Simulation summary

| crystal | system | method | remark | thermodynamic transition level ε(-1/-2) relative to the valence band maximum at a hydrostatic volumetric strain of -1.5% [eV] | thermodynamic transition level ε(-1/-2) relative to the valence band maximum at a hydrostatic volumetric strain of +1.5% [eV] | Fermi level above EV at which the stable charge state changes between -1 and -2, with -2% biaxial strain in the (001) plane [eV] | Fermi level above EV at which the stable charge state changes between -1 and -2, with +2% biaxial strain in the (001) plane [eV] | CTL (-1/-2) from the valence band edge at -1% strain, [100] uniaxial loading, most favourable orientation [eV] | CTL (-1/-2) from the valence band edge at +1% strain, [100] uniaxial loading, most favourable orientation [eV] |
|---|---|---|---|---|---|---|---|---|---|
| hafnon (hafnium silicate) | vanadium dopant on a Hf site, lowest-energy configuration for each charge state | HSE06 hybrid DFT | the supercell may bias an open shell's anisotropy; not checked against measurements | 5.323 | 4.990 | 5.390 | 4.929 | 5.226 | 5.119 |